First-principles data

* La2InGaO6 [R-3]: DFT (PBEsol) formation energy per atom -2.68 eV atom⁻¹
* HfVSe4 [P21/c], (001) surface plane, slab thickness = 8.9 Å: DFT (PBEsol) net spin moment 0.17 μB per atom